Simulation summary

orthorhombic PrAuAl (space group Pnma) by r2SCAN meta-GGA -> states at the Fermi level per eV per atom of its element (Pr 5d) 1.08, states at the Fermi level per eV per atom of its element (Au 5d) 0.13, states at the Fermi level per eV per atom of its element (Al 3p) 0.78
Ba2Au7Ga2 (space group C2/m) by r2SCAN meta-GGA -> states at the Fermi level per eV per atom of its element (Ba 5d) 0.38, states at the Fermi level per eV per atom of its element (Au 5d) 0.049, states at the Fermi level per eV per atom of its element (Ga 4s) 0.071, states at the Fermi level per eV per atom of its element (Ga 4p) 0.49
triclinic Sr3Ca5Mn8O21 (space group P1) by r2SCAN+U -> states at the Fermi level per eV per atom of its element (Sr 4d) 0.013, states at the Fermi level per eV per atom of its element (Ca 3d) 0.006, states at the Fermi level per eV per atom of its element (Mn 3d) 0.22, states at the Fermi level per eV per atom of its element (O 2p) 0.071
orthorhombic ZrV2Mo (space group Immm) by r2SCAN meta-GGA -> states at the Fermi level per eV per atom of its element (Zr 4d) 0.56, states at the Fermi level per eV per atom of its element (V 3d) 1.25, states at the Fermi level per eV per atom of its element (Mo 4d) 0.52
orthorhombic HfZnGa (space group Imma) by r2SCAN meta-GGA -> states at the Fermi level per eV per atom of its element (Hf 5d) 1.05, states at the Fermi level per eV per atom of its element (Zn 3d) 0.020, states at the Fermi level per eV per atom of its element (Ga 4s) 0.012, states at the Fermi level per eV per atom of its element (Ga 4p) 0.18
tetragonal Y5ZnAl4 (space group P4/mmm) by r2SCAN meta-GGA -> states at the Fermi level per eV per atom of its element (Y 4d) 0.56, states at the Fermi level per eV per atom of its element (Zn 3d) 0.015, states at the Fermi level per eV per atom of its element (Al 3p) 0.16
MgNb3Fe8 (space group R3m) by r2SCAN meta-GGA -> states at the Fermi level per eV per atom of its element (Nb 4d) 1.29, states at the Fermi level per eV per atom of its element (Fe 3d) 0.60
monoclinic Pd2CuAu2 (space group C2/m) by r2SCAN meta-GGA -> states at the Fermi level per eV per atom of its element (Pd 4d) 0.38, states at the Fermi level per eV per atom of its element (Cu 3d) 0.086, states at the Fermi level per eV per atom of its element (Au 5d) 0.11
tetragonal BaY4In5 (space group P4/mmm) by r2SCAN meta-GGA -> states at the Fermi level per eV per atom of its element (Ba 5d) 0.72, states at the Fermi level per eV per atom of its element (Y 4d) 0.73, states at the Fermi level per eV per atom of its element (In 5s) 0.060, states at the Fermi level per eV per atom of its element (In 5p) 0.30
tetragonal Pd7InGa2 (space group I4/mmm) by r2SCAN meta-GGA -> states at the Fermi level per eV per atom of its element (Pd 4d) 0.13, states at the Fermi level per eV per atom of its element (In 5s) 0.10, states at the Fermi level per eV per atom of its element (In 5p) 0.20, states at the Fermi level per eV per atom of its element (Ga 4s) 0.049, states at the Fermi level per eV per atom of its element (Ga 4p) 0.27
Ca2NiPd3Ge4 (space group P-4m2) by r2SCAN meta-GGA -> states at the Fermi level per eV per atom of its element (Ca 3d) 0.34, states at the Fermi level per eV per atom of its element (Ni 3d) 0.71, states at the Fermi level per eV per atom of its element (Pd 4d) 0.26, states at the Fermi level per eV per atom of its element (Ge 4s) 0.055, states at the Fermi level per eV per atom of its element (Ge 4p) 0.48
tetragonal Hf2TiZnN (space group P4/mmm) by r2SCAN meta-GGA -> states at the Fermi level per eV per atom of its element (Hf 5d) 0.67, states at the Fermi level per eV per atom of its element (Ti 3d) 0.73, states at the Fermi level per eV per atom of its element (Zn 3d) 0.023, states at the Fermi level per eV per atom of its element (N 2p) 0.056